Task: estimate the DFT-PBEsol result for neutral Cu in an interstitial position (Cuᵢ) in Ag₆TeO₆ (#148) (periodic cell with 26 atoms).
Answer: calculated energy of the lowest unoccupied state relative to the highest occupied state 0.000 eV

Task: estimate the r2SCAN+SOC result for TaP (I41md).
Answer: calculated energy of the lowest unoccupied state relative to the highest occupied state 0.000 eV

Task: estimate the DFT (LDA) result for a neutral vacancy on the Se sublattice (V_Se) in ordered SnSe₀.₂₅Te₀.₇₅ (#65) (periodic cell with 32 atoms).
Answer: calculated energy of the lowest unoccupied state relative to the highest occupied state 0.000 eV

Q: What does WC give for a Fe-on-Mg substitution (Fe_Mg) in wurtzite MgTe (substitution level 1/24)?
A: The calculated energy of the lowest unoccupied state relative to the highest occupied state is 0.000 eV.

Q: What does DD-RSH-CAM give for a Sb-on-Si substitution (Sb_Si) in wurtz-stannite Cu₂MgSiS₄ (substitution level 1/4)?
A: The calculated energy of the lowest unoccupied state relative to the highest occupied state is 1.221 eV, the net μ_spin per cell is 1 μ_B and the maximum site-projected spin moment is 0.201 μ_B.

Task: estimate the DFT-HSE06 result for Te substituting for As in In2Ga2AsSb3 (P3m1) (1 in 4).
Answer: calculated energy of the lowest unoccupied state relative to the highest occupied state 0.000 eV

Task: estimate the DD-r2SCANH result for an As-on-S substitution (As_S) (site 3 of 4) in NbRbS₃ (#8) (substitution level 1/18).
Answer: calculated energy of the lowest unoccupied state relative to the highest occupied state 1.273 eV, net μ_spin per cell 1 μ_B and maximum site-projected spin moment 0.471 μ_B

Q: What does DFT-r2SCAN give for Mo₂WS₅Te (#156)?
A: The calculated energy of the lowest unoccupied state relative to the highest occupied state is 0.046 eV.